HSE06 ΔSCF on r²SCAN+rVV10 geometries run on amorphous SiO2 with 4.1 OH per nm², C atom (in C12H31MoN4; bonded to 3 H and N; one of 4 alike) of reacted Mo(NtBu)2(NMe2)2 (turned into C12H31MoN4 (with H from the slab, on O)), coverage 0.34 per nm² (remark: its lab check passed, but had no case like this; one small patch, and a learned potential made the glass; the surface is metastable, as it has a lower form; other products may be lower) finished: C 1s BE (vs. E_vac of the adsorbate-free surface, one-point calibration to experiment) = 290.71 eV